Calculated properties

MgCdSn2O6 in R3, V substituting for Sn (site 1 of 2), 1 in 8 | r²SCAN | lattice constant a: 5.353 Å | lattice constant c: 14.39 Å | mean distance from the doped site to its 6 nearest neighbours: 1.973 Å | change in volume per atom: -1.454 %